Computed values

| compound | space group | case | method | remark | result |
|---|---|---|---|---|---|
| Ru(0001) surface with a 1/4 ML p(2×2) oxygen adlayer in hcp hollow sites | - | surface Ru atom (bonded to H, O and 9 Ru, and to Si of the adsorbate; 1.0 Å below the adsorbate-free surface's top heavy atom) beside intact adsorbed SiH2(NEt2)2, adsorbate coverage of 0.57 per nm² | r2SCAN+rVV10 | partly dissociated, with a bond stretched by over 18%; at best metastable, as a reacted form is lower; a bond of the surface opens | bond length d(Ru-H) 1.65 Å; bond length d(Ru-O) 2.07 Å; min. Ru-Ru bond distance 2.66 Å; maximum Ru–Ru bond length 2.82 Å; interatomic distance of the Ru-Si bond (substrate to adsorbate) 2.42 Å |
| a-InGaZnO₄ terminated by OH at an areal density of 6.9 nm⁻² | - | band of the O-H stretch of hydrogen-bonded OH bonded to In and Zn (one mode per cell) at the reacting site after the step O-H* + O-AlMe2* → (O)2AlMe* + CH4 (earlier: AlMe3 monomer binds at O-H and loses Me as CH4), 1.2 nm² supercell | rev-vdW-DF2 | one small patch, and a learned potential made the glass; the product may have lower forms | mean bond distance of the stretching bonds 0.985 Å |
| monoclinic hafnium dioxide | No. 14 | (Y(Hf)–W(Hf)) defect complex, charge state +1 | r2SCAN | - | q_Bader(O) for one atom 3.1 Å from the defect center (higher of 2 distinct values at this distance) -1.28 e; Bader charge of one O atom 3.3 Å from the defect center -1.26 e; Bader charge of one Hf atom 3.4 Å from the defect center 2.66 e; Bader charge of one O atom 3.5 Å from the defect center -1.36 e; Bader charge of one O atom 3.7 Å from the defect center -1.29 e; Bader charge of one O atom 3.9 Å from the defect center -1.36 e |
| O diffusion into the Si-terminated CoSi₂(111) surface | - | O coverage 10.1 nm⁻² (5 per cell), least strongly bound atom, lowest-energy subsurface site at depth ≤ 2.58 Å → lowest-energy site at depth 2.58–5.16 Å, others stay on the surface | rev-vdW-DF2 | not checked against measurements; the thin clean slab is slightly more stable with its upper planes slid; the layer reconstructs the surface, and other reconstructions may be lower; metastable, as a structure with a displaced host atom lies over 1 eV lower; the saddle leads to a state with a displaced host atom; not the effective barrier, as the route passes a lower minimum that would trap the atom | ETS − EIS without zero-point energy 0.82 eV |